## Tl5Br4I (C2/m, monoclinic), (100) facet, thickness t = 20.3 Å
AM05 results
ionization potential: 5.18 eV

## ZnInAsTe (R3m, rhombohedral), (11-20) facet, thickness t = 10.7 Å
LDA results
ionization potential: 5.16 eV

## AsSeCl (P63mc, hexagonal), 2D slab, 1 ML
r2SCAN+D4 results
remark: doubtful
ionization potential: 7.04 eV

## BaMnPtO6 (P312, trigonal), (11-20) facet, thickness t = 5.1 Å
BLYP results
ionization potential: 5.58 eV

## Te2As2S, 2D slab
HSE06 results
remark: doubtful: the k-points may have missed a band edge, or a crossing of bands
ionization potential: 5.50 eV

## ScPoBr (Pmmn, orthorhombic), 2D slab, 1 ML
HSEsol results
ionization potential: 5.05 eV

## MgHg2Zn2Te5 (I-4m2), (100) surface, 8.9 Å film
HSEsol results
ionization potential: 5.56 eV

## Mg2Cd3Te5 (I-4m2, tetragonal), (100) facet, thickness t = 6.9 Å
PBEsol+D3(BJ) results
ionization potential: 5.31 eV

## MgCdSSe (Pm, monoclinic), (010) facet, thickness t = 10.4 Å
mBEEF results
ionization potential: 6.50 eV

## Ba2AuP (R3m, rhombohedral), (11-20) facet, thickness t = 11.4 Å
HISS+SOC results
ionization potential: 3.10 eV

## CaBiO2Cl (P21/m, monoclinic), (010) facet, thickness t = 8.2 Å
vdW-DF3-opt1 results
ionization potential: 6.09 eV

## Al2BP3, (100) thin film, approximately 7 Å thick, indexed in the ordered unit cell, with As on the outermost P sites
TASK results
ionization potential: 5.54 eV

## VO2 (vanadium dioxide) (Cmcm, orthorhombic), (110) facet, thickness t = 14.0 Å
HSE06 results
ionization potential: 5.02 eV

## Rb2PoBr6 (Fm-3m, cubic), (111) facet, thickness t = 18.7 Å
r2SCAN results
ionization potential: 6.68 eV

## InAl3P2As2 (R3m, rhombohedral), (11-20) facet, thickness t = 8.0 Å
PBEsol results
ionization potential: 5.47 eV

## ZrPt2S6 (C2/m, monoclinic), 2D slab, 1 ML
HSE06+D3 results
ionization potential: 6.66 eV

## H3OBr (R3m, rhombohedral), 2D slab, 2 monolayers
LDA results
remark: doubtful
ionization potential: 7.78 eV

## Sc6PtSe5 (C2/m, monoclinic), (010) facet, thickness t = 5.7 Å
PBEsol results
ionization potential: 3.19 eV

## MgRuO4 (P2/c), (001) surface, 10.1 Å film
HSE06 results
ionization potential: 6.71 eV

## Bi2SSe2 (Pnma, orthorhombic), (001) facet, thickness t = 11.5 Å
r2SCAN results
ionization potential: 5.71 eV

## SrCu2Se2 (P-3m1, trigonal), (10-11) facet, thickness t = 9.5 Å
TASK results
ionization potential: 3.29 eV

## Cs3RbNa2As2 (P3m1, trigonal), (11-20) facet, thickness t = 13.5 Å
MS-B86bl results
ionization potential: 2.22 eV

## AgNCO (P21/m, monoclinic), 2D slab, 1 ML
vdW-DF-C09 results
ionization potential: 7.10 eV

## Sn2GeS2Se4, substitutional bismuth impurity at the tin site (Bi_Sn) in a sheet, Bi doping level: 7.14%
HSE06 results
ionization potential: 6.43 eV